Q: What does SevenNet-0 (machine-learned potential) give for a neutral cobalt vacancy in Cr2Co [I4/mmm, no. 139] (supercell size: 27 atoms, chemical potential limit: Co-rich)?
A: The formation energy is 1.4 eV.

Task: estimate the DFT (r2SCAN) result for a neutral aluminum vacancy (site 3 of 3) in Ni6GaAl5 [Cmmm, no. 65] (36-atom cell, chemical potentials of the pure elements).
Answer: formation energy 2.8 eV

Q: What does hybrid DFT (HSE06) give for neutral lead on the tin site in Mg2PbSnSe4 [Pmm2, no. 25] (32-atom cell, chemical potentials of the pure elements)?
A: The formation energy is -0.4 eV.

Task: estimate the hybrid DFT (HSE06) result for a neutral oxygen vacancy (site 1 of 8) in Na2Te3Mo3O16 [C2, no. 5] (24-atom cell, chemical potentials of the pure elements).
Answer: formation energy 2.9 eV